First-principles data

crystal	case	functional	remark	result
hydroxylated (101) surface of α-cristobalite SiO₂ with 4.9 single silanol groups nm⁻²	etch step (*O)3SiF + H2O(g) → (*O)2SiF(OH) + *OH (H2O breaking the Si-O back bond), surface area of 1.63 nm² per cell	rev-vdW-DF2//r2SCAN+rVV10	r2SCAN+rVV10 missed its lab check on barriers; a higher saddle may lie on the way	activation barrier (from the adsorbed state) 1.69 eV; transition-state energy (relative to the separated reactants) 1.05 eV; reverse barrier 0.50 eV
amorphous HfO₂ with 6.7×10¹⁴ OH/cm²	reaction iPrOH → OiPr* + H* (by O-H scission; iPrOH = isopropanol), A = 1.19 nm² per cell	HSE06-D3(BJ)//r2SCAN+rVV10	r2SCAN+rVV10 missed its lab check on barriers; one patch of a glass that a learned potential made	activation barrier (from the adsorbed state) 0.61 eV; transition-state energy (relative to the separated reactants) -0.64 eV
otherwise adsorbate-free Si(001)-(2×1)	reaction SnH2* → SnH* + H* (decomposition of an adsorbed fragment; the group's H moves to a surface Si atom that is bonded to its site) bridging neighbouring atoms of two dimers in one row (Si and Si), A = 2.36 nm² per surface cell	RPBE//r2SCAN+rVV10	r2SCAN+rVV10 missed its lab check on barriers; a state with two lone dangling bonds may have a lower, spin-polarized form	activation barrier 0.37 eV; reverse barrier 0.99 eV
TiN(100) (clean surface)	reaction Ru(tmm)(CO)3 → Ru(tmm)(CO)2* + CO* (Ru(tmm)(CO)3 = tricarbonyl(trimethylenemethane)ruthenium) at a full inhibitor layer of butylamine (bound by BuNH2 → C4H10N* + ½ H2; 5.6 per nm²), A = 1.78 nm² per cell	optB88-vdW//r2SCAN+rVV10	not checked against measurements; from a constrained structure, not a true saddle; its electronic state is in doubt	activation barrier (from the adsorbed state) 4.08 eV
amorphous Si3N4 with 4.3 NH2 and 4.3 NH per nm²	reaction N-H* + RuCpEt(CO)2 → N-RuEt(CO)2* + CpH (RuCpEt(CO)2 = dicarbonyl(cyclopentadienyl)(ethyl)ruthenium), 1.16 nm² cell	optB88-vdW//r2SCAN+rVV10	r2SCAN+rVV10 missed its lab check on barriers; a higher saddle may lie on the way; its edge-sharing tetrahedra may be unusually reactive; one patch of a glass that a learned potential made; the slab has a lower form	activation barrier (from the adsorbed state) 1.55 eV; transition-state energy (relative to the separated reactants) 0.62 eV
amorphous Al₂O₃ with 7.2×10¹⁴ OH/cm²	reaction SiMe2(C2H4CF3)(NMe2) → SiMe2(C2H4CF3)* + NMe2* (SiMe2(C2H4CF3)(NMe2) = (dimethylamino)dimethyl(3,3,3-trifluoropropyl)silane), A = 1.11 nm² per cell	rev-vdW-DF2//r2SCAN+rVV10	r2SCAN+rVV10 missed its lab check on barriers; crowded by its periodic images; one patch of a glass that a learned potential made; other bonds change too; the slab has a lower form	activation barrier (from the adsorbed state) 1.51 eV; transition-state energy (relative to the separated reactants) 0.29 eV
otherwise H-covered Si(001)-2×1	reaction GeH3* + H* → GeH2* + H2(g) (elimination from an adsorbed fragment; the group's H leaves with the other site's H) at the two atoms of one dimer (Ge-GeH3 and Ge-H), 2.36 nm² cell	rev-vdW-DF2//r2SCAN+rVV10	not checked against measurements; may be too high, as the path was followed without spin	activation barrier 1.78 eV
AlN(0001) surface with hydrogen adatoms	reaction CH3(g) + H* → CH4(g) (abstraction by a radical) at a surface Al atom, θ(H) = 3/4, in-plane cell area 1.00 nm²	ωB97M-V//r2SCAN+rVV10	r2SCAN+rVV10 missed its lab check on barriers	activation barrier (from the adsorbed state) 0.58 eV; transition-state energy (relative to the separated reactants) -0.48 eV; reverse barrier (from the adsorbed products) 0.97 eV; overall barrier (largest rise from any state to a later one, desorption included) 0.60 eV
amorphous SiOₓ with x = 1.5 (modelled as Si44O66)	reaction Si-Si + NH3 → Si-NH2 + H-Si of one molecule with one Si-Si bond, at one 2.34 Å bond picked as typical, with the attacked Si bonded to 2 O and 2 Si, and the leaving Si to 4 Si at angles of 96°, 97° and 104° to the bond	r2SCAN on r2SCAN+rVV10 geometries	barely checked against measurements; the glass is a bond-switching model; other bonds change too; probably about 0.2 eV too low, to judge by coupled cluster on molecules; the highest of 2 saddles; includes the molecule's move from another atom, where it may react more easily	activation barrier (from the molecule's lowest state beside the bond) 3.24 eV
pristine Mo(110)	reaction ZnEt2 → ZnC2H5* + C2H5* (ZnEt2 = diethylzinc), A = 1.12 nm² per cell	r2SCAN+rVV10	this method missed its lab check on barriers; from a constrained structure, not a true saddle	activation barrier (from the adsorbed state) 2.26 eV; transition-state energy (relative to the separated reactants) 0.22 eV
Si(001)-(2×1) with all other surface sites capped by H	reaction Cl* + H* → HCl(g) (recombinative desorption) at the two atoms of one dimer (Si-Cl and Sn-H), A = 2.36 nm² per surface cell	RPBE//r2SCAN+rVV10	r2SCAN+rVV10 missed its lab check on barriers	activation barrier 1.78 eV; reverse barrier (from the adsorbed products) 0.09 eV; overall barrier (largest rise from any state to a later one, desorption included) 1.78 eV
otherwise H-covered 4H-SiC(0001)	reaction SiH2(g) + CH3* → CH2(SiH3)* (insertion in a surface bond) at a surface Si atom, neighbouring Si site occupied by H, cell area 0.98 nm²	rev-vdW-DF2//r2SCAN+rVV10	not checked against measurements	activation barrier (from the adsorbed state) 0.74 eV; reverse barrier 2.71 eV
Cu₂O(100) with 5.6 bridging OH/nm² (model of native copper oxide)	reaction HfCp2Cl2 → Hf(C5H5)2Cl* + Cl* (HfCp2Cl2 = dichlorobis(cyclopentadienyl)hafnium), A = 1.43 nm² per cell	rev-vdW-DF2//r2SCAN+rVV10	r2SCAN+rVV10 missed its lab check on barriers	activation barrier (from the adsorbed state) 0.33 eV; transition-state energy (relative to the separated reactants) -0.61 eV
pristine Cu(111)	reaction Ru(EtCp)2 → C14H17Ru* + H* (by C-H scission; Ru(EtCp)2 = bis(ethylcyclopentadienyl)ruthenium) at a full inhibitor layer of CF3COOH (bound by CF3COOH → C2O2F3* + ½ H2; 6.1 per nm²), less one molecule per cell,, A = 1.48 nm² per cell	optB88-vdW//r2SCAN+rVV10	not checked against measurements; the adsorbed precursor is ionized, so this holds only at about one per cell	activation barrier (from the adsorbed state) 1.72 eV
pristine bixbyite In₂O₃(111)	etch step CH3Cl(g) → CH3 (on 1 O) + Cl (on 2 In) (CH3Cl breaking its C-Cl bond), simulation cell of 1.78 nm²	rev-vdW-DF2//r2SCAN+rVV10	not checked against measurements	activation barrier (from the adsorbed state) 1.51 eV; transition-state energy (relative to the separated reactants) 0.80 eV; reverse barrier 2.55 eV
H-covered Ge(100)-(2×1) at 1 ML (one H per dimer atom)	reaction Ge-H* + SiH3(NiPr2) → Ge-SiH3* + HNiPr2 (ligand exchange on a hydrogen-ended surface), A = 1.28 nm² per surface cell	ωB97M-V//r2SCAN+rVV10	not checked against measurements	activation barrier (from the adsorbed state) 0.70 eV; transition-state energy (relative to the separated reactants) 0.14 eV; reverse barrier (from the adsorbed products) 0.56 eV; overall barrier (largest rise from any state to a later one, desorption included) 0.73 eV
pristine Ru(0001)	reaction MoCp2H2 → C10H11Mo* + H* (by C-H scission; MoCp2H2 = bis(cyclopentadienyl)dihydridomolybdenum), A = 1.01 nm² per cell	RPBE//r2SCAN+rVV10	r2SCAN+rVV10 missed its lab check on barriers; crowded by its periodic images; the adsorbed molecule has a nearly broken bond	activation barrier (from the adsorbed state) 0.97 eV
MgCl2(10-14)	ligand transfer Cl* + Sn(acac)2 → acac* + SnCl(acac), which hands acac to a top Mg atom (originally bonded to 5 Cl), 1.56 nm² cell	r2SCAN+rVV10	this method missed its lab check on barriers; a lower path may exist	activation barrier (from the adsorbed state) 0.65 eV; transition-state energy (relative to the separated reactants) -1.04 eV; reverse barrier (from an intermediate) 0.38 eV; overall barrier (largest rise from any state to a later one, desorption included) 1.09 eV
TiC(100) (clean surface)	reaction MoCl5 → MoCl4* + Cl*, A = 1.21 nm² per cell	optB88-vdW//r2SCAN+rVV10	r2SCAN+rVV10 missed its lab check on barriers	activation barrier (from the adsorbed state) 0.98 eV; transition-state energy (relative to the separated reactants) -3.16 eV
β-ZrF4(100)	ligand transfer F* + AlCl3 → Cl* + AlFCl2, which hands Cl to a top Zr atom (originally bonded to 6 F), 1.54 nm² cell	HSE06-D3(BJ)//r2SCAN+rVV10	r2SCAN+rVV10 missed its lab check on barriers; a higher saddle may lie on the way; a lower path may exist	activation barrier (from the adsorbed state) 0.07 eV; transition-state energy (relative to the separated reactants) -1.58 eV; reverse barrier (from the adsorbed products) 0.14 eV; overall barrier (largest rise from any state to a later one, desorption included) 1.74 eV
pristine rutile TiO₂(110)	etch step SOCl2(g) → Cl (on 1 Ti) + SOCl (on 1 O and 1 Ti) (SOCl2 breaking its S-Cl bond), surface area of 1.15 nm² per cell	r2SCAN+rVV10	not checked against measurements; sensitive to the slab's thickness	activation barrier (from the adsorbed state) 0.24 eV; transition-state energy (relative to the separated reactants) -0.81 eV; reverse barrier 1.32 eV; overall barrier (largest rise from any state to a later one) 0.24 eV
hydroxylated m-ZrO₂(-111) with 4.5 × 10¹⁴ bridging OH/cm²	reaction Ru(chd)(CO)3 → Ru(chd)(CO)2* + CO (Ru(chd)(CO)3 = tricarbonyl(1,3-cyclohexadiene)ruthenium), A = 1.33 nm² per cell	optB88-vdW//r2SCAN+rVV10	r2SCAN+rVV10 missed its lab check on barriers	activation barrier (from the adsorbed state) 1.27 eV; transition-state energy (relative to the separated reactants) 0.37 eV
clean InAs(001)-β2(2×4)	reaction 2 As (top layer) → As2(g) + a dimer vacancy (desorption of a group V dimer) at the two atoms of one dimer (bare As and bare As), the dimer is a top one, 2.96 nm² cell	r2SCAN+rVV10	not checked against measurements; for the first to leave a perfect terrace; no saddle was found	activation barrier 2.94 eV
W(110) surface covered by half a monolayer of oxygen on triply coordinated sites in a (2×1) pattern	reaction Hf(NEtMe)4 → C12H31HfN4* + H* (by C-H scission, on the surface's metal atoms; Hf(NEtMe)4 = tetrakis(ethylmethylamido)hafnium), A = 1.13 nm² per cell	rev-vdW-DF2//r2SCAN+rVV10	r2SCAN+rVV10 missed its lab check on barriers; crowded by its periodic images	activation barrier (from the adsorbed state) 0.40 eV; transition-state energy (relative to the separated reactants) -1.77 eV
amorphous SiOCN (hydrogen content 11 at.%, cell composition Si₄₀O₄₀N₁₈C₁₀H₁₄)	reaction Si-O + HF → Si-F + H-O of one molecule with one Si-O bond, for the bond with the lowest-lying transition state identified	PBE0-D3(BJ) on r2SCAN+rVV10 geometries	barely checked against measurements; the glass is a bond-switching model; probably about 0.2 eV too low, to judge by coupled cluster on molecules	activation barrier (from the molecule's lowest state beside the bond) 0.82 eV
clean Si₀.₇₅Ge₀.₂₅(001)-(2×1), coherently strained to the Si lattice constant (−1.0%)	reaction PH3(g) → PH2* + H* (dissociative adsorption; PH2 goes to the Si atom and H to the Ge atom) at the two atoms of one dimer (bare Si and bare Ge), A = 2.36 nm² per surface cell	r2SCAN+rVV10	this method missed its lab check on barriers; one random arrangement of the alloy	activation barrier (from the adsorbed state) 0.88 eV; transition-state energy (relative to the separated reactants) -0.43 eV; reverse barrier 1.47 eV
amorphous MoO₃ slab with a surface OH density of 4.1 per nm², modeling the native oxide on molybdenum	reaction Ru(chd)(CO)3 → Ru(chd)(CO)2* + CO (Ru(chd)(CO)3 = tricarbonyl(1,3-cyclohexadiene)ruthenium), A = 1.46 nm² per cell	r2SCAN+rVV10	this method missed its lab check on barriers; an electron probably moves on adsorption; from a constrained structure, not a true saddle; one patch of a glass that a learned potential made	activation barrier (from the adsorbed state) 1.06 eV